Simulation summary

crystal & space group & system & theory & remark & E_surf [J m-2] \\
\hline
OSU & P4/nmm, tetragonal & (100) facet, 9.4 Å thick & PBEsol & - & 1.0 \\
MnRuTa2 & P4/mmm, tetragonal & (110) facet, 8.7 Å thick & MACE-MPA-0 (machine-learned potential) & - & 2.2 \\
hexagonal NbSi2 & - & (0001) facet, 6.6 Å thick & r²SCAN+rVV10 & doubtful: it includes the strain energy of another functional's geometry & 2.6 \\
AlIr2TiY & I-4m2, tetragonal & (100) facet, 4.0 Å thick & MACE-MPA-0 (machine-learned potential) & - & 1.4 \\
Ta4W & I4/m, tetragonal & (100) facet, 7.3 Å thick & LDA & doubtful: it includes the strain energy of another functional's geometry & 3.5 \\
CoAu3Al6 & P3m1 & (11-20) surface, 8.5 Å film & BEEF-vdW & doubtful: it includes the strain energy of another functional's geometry & 1.1 \\
Mo8NbW2 & C2/m, monoclinic & (001) facet, 11.9 Å thick & PBEsol & - & 3.6 \\
Co3GaAl2 & P4/mmm & (110) surface, 4.0 Å film & PBEsol & - & 2.3 \\
ClCuIn2Se3 & Cm, monoclinic & (010) facet, 10.2 Å thick & r²SCAN+D3(BJ)-ATM & doubtful: it includes the strain energy of another functional's geometry & 0.5 \\
BNi & I41/amd, tetragonal & (110) facet, 6.2 Å thick & HSEsol & doubtful: it includes the strain energy of another functional's geometry & 2.0 \\
Mg2NbPd3 & P4/mmm & (101) surface, 8.5 Å film & PET-OMat-S (machine-learned potential) & - & 1.5 \\
Ba2Bi2Mg & Cmc21, orthorhombic & (110) facet, 9.6 Å thick & r²SCAN+SOC & doubtful: it includes the strain energy of another functional's geometry & 0.6 \\
O6PtSrTe & P312, trigonal & (11-20) facet, 10.5 Å thick & TM & doubtful: it includes the strain energy of another functional's geometry & 1.6 \\
NpO2 & Fm-3m & (111) surface, 12.3 Å film & HSEsol & doubtful: it includes the strain energy of another functional's geometry & 1.0 \\
Ag2BeS4Sn & I-4, tetragonal & (100) facet, 11.3 Å thick & PET-MAD-S 1.6 (machine-learned potential) & - & 0.8 \\
Pd4AgSn & C2/m & (100) surface, 4.2 Å film & r²SCAN+D3(BJ) & - & 1.9 \\
Mg4RhNi & P4/mmm & (110) surface, 11.0 Å film & PET-OMat-S (machine-learned potential) & - & 1.2 \\
GeO3Zn ilmenite & - & (10-11) facet, 4.1 Å thick & HSEsol & doubtful: it includes the strain energy of another functional's geometry & 1.0 \\
AsPdRh & P4/nmm, tetragonal & (100) facet, 7.7 Å thick & PBEsol & - & 1.5 \\
GeNi3 & I4/mmm, tetragonal & (100) facet, 5.4 Å thick & PET-OMat-S (machine-learned potential) & - & 1.8 \\
NiPd2 & C2/m, monoclinic & (100) facet, 9.8 Å thick & MEAM (force field) & - & 1.6 \\
CdHg2S4Zn & P3m1, trigonal & (11-20) facet, 4.0 Å thick & PBEsol & - & 0.2 \\
As2BaIrNi & I-4m2, tetragonal & (100) facet, 8.0 Å thick & HSE06 & doubtful: it includes the strain energy of another functional's geometry & 0.5 \\
C5Mo2Si3 & Imm2, orthorhombic & (010) facet, 15.3 Å thick & HSE06 & doubtful: it includes the strain energy of another functional's geometry & 1.7 \\